Simulation summary

crystal & space group & system & method & remark & result \\
\hline
an adlayer of N(CH3)2 on Ru/Si-terminated CsCl-type RuSi(110) & - & 0.97 nm² cell & rev-vdW-DF2 & at best metastable in rev-vdW-DF2; a forced packing, past saturation & φ (coverage 8.2 nm⁻²) 3.46 eV; layer-averaged Bader charge of the adsorbates at a surface density of 8.2 nm⁻² -0.31 e \\
0.5 ML O(3-fold hollow)/Mo(110)-(2×1) & - & O atom (in OH; bonded to H, and to 3 Mo of the surface) of the adsorbed product of the step H2O → OH* + H* (H2O dissociates at a bond to H), surface coverage 0.89 nm⁻² & r²SCAN ΔSCF on r²SCAN+rVV10 geometries & not checked against measurements; the product may have lower forms & O 1s chemical shift from oxygen bonded to 2 H in the free H₂O molecule, vacuum-referenced by adding the adsorbate-free surface's work function -2.69 eV; initial-state O 1s binding energy shift (vs. O bound to 2 H in gaseous H₂O, work function of the adsorbate-free surface added) 2.19 eV; screening contribution to the O 1s binding energy shift with respect to O bound to 2 H in gaseous H₂O, with the work function of the adsorbate-free surface added -4.88 eV \\
atomic C adlayer on Al/Rh-terminated RhAl(110) & - & periodic surface cell of 1.01 square nanometres & rev-vdW-DF2 & not checked against measurements; the surface itself rearranges; may be far too high, as forms that rebuild the surface were set aside & average formation energy per adsorbed species at 9.9 per square nanometre, relative to CH₄ and H₂ in the gas phase 3.36 eV \\
gas-phase protolysis Rh(MeCp)(chd) + HCl → Rh(chd)Cl + MeCpH & - & MeCpH: 1-methylcyclopentadiene, chd: 1,3-cyclohexadiene & transition-state theory with Eckart tunneling on ωB97M-V//ωB97X-D3(BJ) & this method missed its lab check on rates & log10(k_∞/k_coll) at 100 °C -17.2; log10(k_∞/k_coll) at 200 °C -14.5; log10(k_∞/k_coll) at 300 °C -12.8; log10(k_∞/k_coll) at 400 °C -11.5 \\
wurtzite AlN doped with 16.7% Lu on the cation sites & - & (0001) film, 0% biaxial strain, one Al₄₀Lu₈N₄₈ SQS & DFT (LDA) & not checked against measurements & a lattice parameter 3.189 Å; cell length c 5.004 Å \\
diamond cubic Si & Fd-3m & interstitial Ru, charge 0, spin 1, about Td symmetry, nucleus: Si with 4 Si at 2.35 to 2.36 Å, 4.52 Å from the atom with the most spin, mean of 12 alike & PBEsol on HSE06 geometries & the isotropic part lacks core polarization & isotropic ²⁹Si hyperfine parameter A_iso -9.62 MHz; ²⁹Si dipolar hyperfine coupling T (A∥ = a_iso + 2T) -0.87 MHz \\
neutral Co atom interacting with a neutral Zn atom in vacuum & - & lowest state found, impact parameter b = 0, vs. E_cm & scalar-relativistic CCSD(T) & not checked against measurements; less sure, as one determinant describes the pair poorly & classical turning point at 30 eV 1.242 Å \\
amorphous In-Ga-Zn oxide (In:Ga:Zn = 2:1:2) & - & O atom (bonded to 1 In and 2 Zn; 3.18 Å from the defect) at an O vacancy (charge 0; the missing O was bonded to 2 In and 2 Zn; nearest metals Zn at 1.8 Å, In at 1.9 Å, Zn at 2.2 Å, In at 2.5 Å and In at 2.9 Å) & LAK on r²SCAN geometries & such values missed their lab check; a learned potential made the glass; it may ionize in a larger cell & ¹⁷O quadrupole coupling C_Q (eQV_zz/h) 2.24 MHz \\
aluminum interstitial in amorphous Ti₃₅Al₁₅N₅₀ & - & initially placed in the largest voids and relaxed, averaged over sites & RPBE on r²SCAN geometries & the same calculation in r2SCAN missed its lab check; a learned potential made the glass; single hops understate the barrier to diffusion & minimum migration energy for one hop 1.07 eV; formation energy of the saddle-point configuration of the lowest-barrier hop, with μ_Al = E(bulk Al) 1.70 eV \\
ZrHfO₄ & Pc & Hf-site La, polar orthorhombic phase, Hf and Zr in alternate (001) planes, charge +2, spin 3/2, about C1 symmetry, nucleus: O with 1 O at 2.08 Å, 2 Hf at 2.19 to 2.26 Å and 2 Zr at 2.22 to 2.34 Å, 6.34 Å from the atom with the most spin & DD-PBE0 on HSE06 geometries & a lower, rearranged state exists; the defect's images may have set the spin's place & isotropic ¹⁷O hyperfine constant A_iso -21.8 MHz; ¹⁷O axial hyperfine parameter b with A∥ = a + 2b -21.8 MHz; e²qQ/h for ¹⁷O -6.31 MHz; spin density integrated over the atom's Voronoi cell 0.399 electrons \\
amorphous SiO₂ with 4.1 OH/nm² & - & MoCl5 adsorbed on a full inhibitor layer of tris(dimethylamino)(methyl)silane (bound by SiMe(NMe2)3 + H* → SiC5H15N2* + C2H7N; 1.4 per nm²), 1.45 nm² periodic slab model & transition-state theory on HSE06-D3(BJ)//r²SCAN+rVV10 & not checked against measurements; its electronic state is in doubt; one patch of a glass that a learned potential made; the adsorbed precursor is ionized, so this holds only at about one per cell; the slab has a lower form; with estimated vibrations & Arrhenius activation energy of molecular desorption at 400 °C 0.58 eV; log10 of the rate coefficient for molecular desorption in s⁻¹ at 250 °C 10.9; log10 of the rate coefficient for molecular desorption in s⁻¹ at 400 °C 12.2; log10 of the rate coefficient for molecular desorption in s⁻¹ at 550 °C 12.9 \\
gas-phase reaction Ga(NEtMe) → GaH + MeN=CHMe & - & - & PBE0-D3(BJ) & not checked against measurements & reaction enthalpy at 298 K 165.0 kJ/mol; entropy change of the reaction at 298 K and 1 bar 145 J/(mol K) \\
zinc-blende SiGe & F4̄3m & interstitial vanadium, atomically ordered alloy, net magnetization 2 μB/cell (q = +1), 1 μB/cell (q = 0), metastable structure at q = +1 & DD-r²SCAN & the spin is unsure; such barriers missed their lab check, and real ones can be far lower & non-radiative electron-capture barrier by Marcus theory, starting from charge state +1 0.11 eV; hole capture barrier from Marcus theory (initial charge state 0) 1.26 eV \\
YRhSi & Pnma & r2SCAN structure, axes b < a < c & HSE06 + Boltzmann transport with a constant relaxation time & the same calculation in r2SCAN missed its lab check on Hall coefficients for a constant mean free path & ordinary Hall coefficient R_0 at 295 K in a weak field parallel to a (negative for electron-like carriers) 2.33 ×10⁻¹⁰ m³/C; ordinary Hall coefficient R_0 at 295 K in a weak field parallel to b (negative for electron-like carriers) 2.58 ×10⁻¹⁰ m³/C; 295 K low-field ordinary Hall coefficient (B along c, electrons negative, holes positive) -3.27 ×10⁻¹⁰ m³/C; ordinary ⟨R_H⟩ (295 K, B → 0, orientation average) 0.547 ×10⁻¹⁰ m³/C \\
amorphous oxide of In and Ga in the atomic ratio 2:1 & - & H on metal at interstitial H (charge -1) & DFT-r2SCAN & such values missed their lab check, which had only other elements; a learned potential made the glass; some sites include a lasting rearrangement of the glass; most sites probably have a lower form & ²H nuclear quadrupole coupling constant C_Q (mean absolute value, 8 sites) 0.054 MHz; minimum magnitude of the ²H quadrupolar coupling constant C_Q over 8 sites 0.034 MHz; maximum magnitude of the ²H quadrupolar coupling constant C_Q over 8 sites 0.080 MHz; ²H C_Q magnitude std. dev. (1σ, 8 sites) 0.016 MHz \\
the reaction Nb(N(CH3)2)4* → Nb(N(CH3)2)3* + N(CH3)2* on Si-terminated NbSi2(10-12) & - & - & optB88-vdW//rev-vdW-DF2 & this method puts whole depositions too far uphill & ΔE of reaction with adsorbates at infinite separation -1.91 eV \\
the reaction CH3N* → CH2N* + H* on N/Ti-terminated TiN(100) & - & - & harmonic transition-state theory on r²SCAN+rVV10//rev-vdW-DF2 & the same calculation in rev-vdW-DF2 missed its lab check on barriers & log10 k_fwd (s⁻¹) at 200 °C 2.7; log10 k_fwd (s⁻¹) at 300 °C 4.4; log10 k_fwd (s⁻¹) at 400 °C 5.6; log10(k_rev/s⁻¹) at 300 °C, per site at unit coverages 9.6 \\
W(110) (clean surface) & - & reaction [C4H7O]* + HfI4 → I* + [C4H7O]HfI3* at a full inhibitor layer of butanal (bound by butanal → C4H7O* + ½ H2; 4.0 per nm²), surface cell area 1.48 nm², p = 10 Pa & transition-state theory on optB88-vdW//r²SCAN+rVV10 & not checked against measurements; from a constrained structure, not a true saddle; the top may be a constrained point on the way into the layer; with estimated vibrations & E_a(from adsorbed state, 250 °C) in the Arrhenius rate law 0.27 eV; lg(k/s⁻¹) for the reaction starting from the adsorbed state, 250 °C 9.5; log10 of the forward turnover frequency in s⁻¹ at 250 °C, neglecting the reverse reaction -0.4 \\
the reaction SiHF* → SiF* + H* on Si-terminated hexagonal MoSi2(10-11) & - & - & harmonic transition-state theory on RPBE//rev-vdW-DF2 & an earlier saddle may be higher; no saddle was found on the path & log10 k_fwd (s⁻¹) at 200 °C 12.1; log10 k_fwd (s⁻¹) at 300 °C 12.3; log10 k_fwd (s⁻¹) at 400 °C 12.5; log10(k_rev/s⁻¹) at 300 °C, per site at unit coverages 8.7 \\
free-standing 2H-WS₂ monolayer with an B interstitial inside the layer & - & - & DFT-HSE06 & the same atoms are lower as another defect; such values missed their lab check & (+/0) thermodynamic transition level above the valence band edge 1.24 eV; (+/0) thermodynamic transition level below the conduction band edge 1.12 eV; Fermi-level position of the +1/0 charge-state transition, with the vacuum level as zero -4.88 eV; (0/−) thermodynamic transition level above the valence band edge 1.65 eV; (0/−) thermodynamic transition level below the conduction band edge 0.72 eV; Fermi-level position of the 0/-1 charge-state transition, with the vacuum level as zero -4.47 eV \\
Ta & Im3̄m & C trapped at a vacancy, carbon with 6 Ta in its first coordination shell & DFT-r2SCAN & not checked against measurements & vacancy trapping energy of interstitial carbon neglecting zero-point energy (positive when trapping is favorable) 0.44 eV; vacancy trapping energy of interstitial carbon with zero-point correction (positive when trapping is favorable) 0.44 eV \\
rearranged model of amorphous InGaZnO₄ with OH termination in which chlorine replaces 0.9 OH groups per square nanometer & - & reaction OH(surface) + HCl(g) → Cl(surface) + H2O(g), in-plane supercell area: 1.16 nm2 & rev-vdW-DF2//r²SCAN+rVV10 & not checked against measurements; one patch of a glass that a learned potential made & cumulative average reaction energy up to this coverage, starting from zero -0.93 eV \\
a 5-atom Rh cluster on bare monoclinic HfO2(-111) & - & lowest form found, unreacted with the surface & rev-vdW-DF2 & the same calculation in r2SCAN+rVV10 missed its lab check & energy per atom above the bulk-metal reference 1.92 eV; E_b/n relative to isolated gas-phase atoms (positive = bound) 4.20 eV; fragmentation energy into adsorbed clusters of 3 and 2 atoms 2.73 eV \\
Al₃Ti & I4/mmm & dissolved Mg, rich limits from the elemental reference phases or the onset of spontaneous vacancy formation, neglecting secondary compound phases & DFT-r2SCAN & this method missed its lab check; this route is in doubt & activation energy for Al-vacancy-mediated diffusion at equilibrium under Ti-rich conditions, referenced to the most stable site 2.94 eV; activation energy for Al-vacancy-mediated diffusion at equilibrium under Al-rich conditions, referenced to the most stable site 4.15 eV \\
the gas-phase dissociative electron attachment e⁻ + SiCl3(dmae) → SiCl2(dmae)⁻ (as loosely held pieces) + Cl & - & dmae: 2-dimethylaminoethoxo & PBE0-D3(BJ)//ωB97X-D3(BJ) & not checked against measurements & thermochemical reaction threshold ΔE(0 K) 2.36 eV \\
reaction [Ta(C₂H₃O₂)(OH)₄(H₂O)] + C₂H₄O₂ ⇌ [Ta(C₂H₃O₂)₂(OH)₃] + 2 H₂O in aqueous solution & - & ligand, in any protonation state: acetate & LC-ωPBE-D3(BJ)/SMD//B3LYP-D4 with no outer waters & not checked against measurements, and ωB97M-V/SMD's mean absolute error on binding constants is 8.1 log units & log K at 25 °C 0.7 \\
HCOOH + bare rutile TiO₂(110) system & - & undissociated, 0.87 molecules/nm² & r²SCAN+rVV10 & at best metastable, as a reacted form is lower in r2SCAN+rVV10 & surface deformation energy 0.47 eV; adsorbate deformation energy 0.35 eV; interaction energy between the deformed adsorbate and the deformed surface -2.28 eV; non-local van der Waals contribution to the adsorption energy -0.23 eV; ΔZPE of adsorption 0.02 eV; highest-frequency harmonic mode of the adsorbate 3070 cm⁻¹ \\
vacancy on an outer site of N in free-standing monolayer MoSi2N4 & - & - & DFT-HSE06 & such values missed their lab check & (+/0) thermodynamic transition level above the valence band edge 0.64 eV; (+/0) thermodynamic transition level below the conduction band edge 1.64 eV; Fermi-level position of the +1/0 charge-state transition, with the vacuum level as zero -5.16 eV; (0/−) thermodynamic transition level above the valence band edge 1.58 eV; (0/−) thermodynamic transition level below the conduction band edge 0.70 eV; Fermi-level position of the 0/-1 charge-state transition, with the vacuum level as zero -4.21 eV \\
gaseous IrOBr⁻ & - & doublet, anion of: bromooxoiridium & ωB97X-D3(BJ) & a ground state's spin is unsure & q_Hirshfeld(Ir) -0.24 e; q_Hirshfeld(O) -0.38 e; q_Hirshfeld(Br) -0.38 e; integrated spin density on the Ir atom (Hirshfeld partitioning) 0.64; integrated spin density on the O atom (Hirshfeld partitioning) 0.30; integrated spin density on the Br atom (Hirshfeld partitioning) 0.06 \\
AlAs & - & Al-site P, defect charge of +2 & DFT-PBEsol & - & diagonal element of the isotropic on-site force-constant matrix of P 11.0 eV/Å² \\
ion-pair production in the gas phase (e + CoFCl₂ → CoFCl⁺ + Cl⁻ + e) & - & - & B2GP-PLYP-D3(BJ)//ωB97X-D3(BJ) & not checked against measurements & thermochemical reaction threshold ΔE(0 K) 9.11 eV \\
bare Ru(0001) & - & C atom (bonded to H and 2 C) of intact adsorbed pyridine, coverage 0.99 per nm² & r²SCAN+rVV10 & - & interatomic distance between bonded C and H atoms 1.09 Å; smallest bonded C–C distance 1.43 Å; longest C–C bond length 1.44 Å; vertical position with respect to the top non-H surface atom prior to adsorption 2.1 Å \\